Computed values

PBEsol run on CoPd2 (Cmcm) finished: magnetic moment = 0.87 μ_B/atom
r²SCAN run on MnN3Sr3 (P63/m), (0001)-plane biaxial strain: +1%, cell clamped out of plane finished: magnetic moment = 0.19 μ_B/atom
HSE06 run on Ni3In (P63/mmc), +3% biaxial strain in the (0001) plane finished: magnetic moment = 0.44 μ_B/atom
rSCAN run on Co2Cu2Hf3 (I4/mmm), under 3 GPa finished: magnetic moment = 0.26 μ_B/atom
r²SCAN+D3(BJ) run on Se3SnTeV (Pm), lattice parameters set to VPtSe3Te values finished: magnetic moment = 0.24 μ_B/atom
HSE06 run on BaNiO5Yb2 (Immm) (remark: 4f moments left out) finished: magnetic moment = 0.22 μ_B/atom
LDA run on BiLiMn (P4/nmm) finished: magnetic moment = 0.00 μ_B/atom
PBEsol run on Y4Rh2Co2BC (I4/mmm), -1.5% uniaxial strain along [001], other dimensions held finished: magnetic moment = 0.03 μ_B/atom
r²SCAN run on Co3NiSi4Zr4 (I-42m), +0.5% (001) biaxial strain finished: magnetic moment = 0.25 μ_B/atom
LDA (VWN) run on Au2TiZn (P4/mmm), lattice parameters set to TiAu2Al values finished: magnetic moment = 0.00 μ_B/atom
PBEsol run on O17V9 (P-1), (001)-plane biaxial strain: +1.5%, cell clamped out of plane finished: magnetic moment = 0.42 μ_B/atom
optB88-vdW run on Fe2Mn5Pt3 (P4/mmm) finished: magnetic moment = 1.82 μ_B/atom
AM05+U run on LaNiO2 (P4/mmm) (remark: doubtful) finished: magnetic moment = 0.00 μ_B/atom
r²SCAN-L run on FeTa2W (P4/mmm), alternating spin-up and spin-down (001) planes finished: magnetic moment = 0.00 μ_B/atom
AM05 run on hexagonal iron monogermanide (P6/mmm), +0.8% axial strain in the [11-20] direction finished: magnetic moment = 0.63 μ_B/atom; vs experiment: unstrained FeGe (B20, P213): saturation moment per atom = 0.5 μB (bulk, field-saturated helimagnet)
LDA run on CuC4N6 (P42/mnm), on the lattice of MnC4N6 finished: magnetic moment = 0.09 μ_B/atom
AM05 run on RbCr5S8 (C2/m), +0.5% biaxial strain in the (001) plane finished: magnetic moment = 1.07 μ_B/atom
AM05 run on Mn2RhSe4 (C2/m), UUD spin structure finished: magnetic moment = 0.30 μ_B/atom
LDA run on CaCu5-type lanthanum pentanickel finished: magnetic moment = 0.00 μ_B/atom
PBEsol run on Co2Pd3Ru (P3m1) finished: magnetic moment = 0.60 μ_B/atom
PBEsol run on BeMnSe2 (I-42d), lattice parameters set to MgBeSe2 values finished: magnetic moment = 1.25 μ_B/atom
HSE06 run on B2Ni5 (Cmmm), FM spin arrangement finished: magnetic moment = 0.39 μ_B/atom
HSE06 run on Co9Cr2FeN3 (P-3m1) finished: magnetic moment = 1.70 μ_B/atom
LDA run on ReCo2Si (Fm-3m) finished: magnetic moment = 0.21 μ_B/atom